* wurtzite AlN in P63mc, hexagonal, substitutional Ir impurity at the Al site, charge -2, spin 1, about C3v symmetry, nucleus: Al with 4 N at 1.87 to 1.90 Å, 5.16 Å from the atom with the most spin, mean of 6 alike: PBEsol on HSE06 geometries (remark: the isotropic part lacks core polarization) ²⁷Al isotropic hyperfine coupling constant 1.55 MHz, ²⁷Al dipolar hyperfine coupling b (A∥ = a_iso + 2b) 0.24 MHz
* α-Al2O3 in R-3c, rhombohedral, interstitial Ni, charge +3, spin 1/2, about Ci symmetry, nucleus: Al with 6 O at 1.82 to 2.06 Å, 3.72 Å from the atom with the most spin, mean of 2 alike: hybrid DFT (HSE06) (remark: the isotropic part lacks core polarization) ²⁷Al isotropic hyperfine coupling constant 2.65 MHz, ²⁷Al dipolar hyperfine coupling b (A∥ = a_iso + 2b) 0.93 MHz